Calculated properties

r2SCAN+U gives spinel CoFe2O4 (Fd-3m) an energy above the ground-state hull of 11 meV/atom and a mass per unit volume of 5.16 g/cc. In experiments on CoFe2O4 (Fd-3m), the density is 5.29 g/cm³ (spinel, X-ray density).